amorphous InGaZnO4 of low density (5.24 g/cm³), In atom (neighbours O at 2.02, 2.11, 2.14, 2.24 and 2.26 Å; nearest metal Zn at 3.11 Å; 3.12 Å from the defect) at an O vacancy holding two H (charge +1; as two H on metals; the missing O was bonded to 2 Ga and 2 Zn; nearest metals Ga at 1.8 Å, Zn at 2.1 Å, Ga at 2.7 Å, Zn at 3.0 Å and Zn at 3.6 Å) | DFT-r2SCAN (remark: a learned potential made the glass; the structure isn't a minimum in HSE06; this form is never the stable one in HSE06) | net s spin on the atom (in its PAW sphere): -0.001 electrons | net p spin on the atom (in its PAW sphere): -0.002 electrons | net d spin on the atom (in its PAW sphere): 0.000 electrons